Computed values

Crystal  Space group  Case  Method  Remark  Result
C2 Hf1 Si1 Ta2  I4mm, No. 107  with the lattice vectors of Ta₂NbC₂Si  PBEsol  -  minimum optical phonon frequency ω_min at the Γ point (imaginary modes negative) 80.82 cm⁻¹
ruthenium monosilicide (RuSi)  Pnma, No. 62  with the lattice vectors of NiSi  TPSS  -  DOS within ~0.2 eV of EF 0.649 states/eV per atom
Ba1 Cu1 O2 Se1 Sr1  I4/mmm, No. 139  -  PBEsol  -  polycrystalline P-wave velocity 4.505 km s⁻¹; speed of sound (shear waves, polycrystal) 2.554 km s⁻¹; θD^el 319.8 K
Cr3 Ge2 Sn1  P6/mmm, No. 191  -  PBEsol  without LO-TO splitting  ω_max(Γ) 360 cm⁻¹